DFT results

At the rev-vdW-DF2 level, IrF$_6$ on C$_2$H$_5$-precovered Ir(111) (4.8 C$_2$H$_5$/nm²) (in-plane cell area 1.03 nm²) shows a shortest F-Ir distance (adsorbate F, surface Ir) of 2.17 Å and a longest iridium-fluorine bond length in the adsorbate of 2.03 Å.